compound	case	method	remark	energy relative to the mean of the two neighbouring charge states (positive if this form is never stable) [eV]
amorphous InGaZnO<sub>4</sub> quenched at 3 K/ps	O vacancy (charge +1; the missing O was bonded to 3 Ga; nearest metals Ga at 1.9 Å, Ga at 1.9 Å, Ga at 2.2 Å, Ga at 2.9 Å and Zn at 3.4 Å)	HSE06	not checked against measurements; a learned potential made the glass	1.96